First-principles data

[PBEsol ΔSCF on r2SCAN+rVV10 geometries] pristine CoSi₂(111) terminated by a complete Si–Co–Si triple layer, surface Co atom (bonded to 7 Si, and to Cl and Mo of the adsorbate; 0.4 Å below the adsorbate-free surface's top heavy atom) beside reacted MoCl5 (split into Cl3Mo (on Co and Si), Cl (on Co and Si) and Cl (on Si)), surface coverage 0.91 nm⁻² (remark: its lab check passed, but had no case like this; other products may be lower): Co 2p3/2 relative binding energy (substrate line set to zero) = -0.15 eV
[RPBE ΔSCF on r2SCAN+rVV10 geometries] bare Co(0001), surface Co atom (bonded to 9 Co, and to O and Mo of the adsorbate; 0.1 Å below the adsorbate-free surface's top heavy atom) beside the adsorbed product of the step MoO2Cl* → MoO2* + Cl* (earlier: MoO2Cl2 dissociates at its bond to Cl), coverage 1.19 per nm² (remark: its lab check passed, but had no case like this; the product may have lower forms; about the mean of a spin-split line): Co 2p3/2 relative binding energy (substrate line set to zero) = -0.08 eV
[PBEsol ΔSCF on r2SCAN+rVV10 geometries] Ir(111)-(2×2)-O (θ = 1/4, fcc sites), Co atom (bonded to 7 C, and to 2 Ir of the surface) of intact adsorbed CoCp(CO)2, surface coverage 0.98 nm⁻² (remark: not checked against measurements; partly dissociated, with a bond stretched by over 18%; at best metastable, as a reacted form is lower; a bond of the surface opens; less sure for a transition metal in a compound): core-level Co 2p3/2 binding-energy shift (relative to Co bonded to 7 C in gaseous CoCp(CO)2, after adding the adsorbate-free surface's work function) = -1.92 eV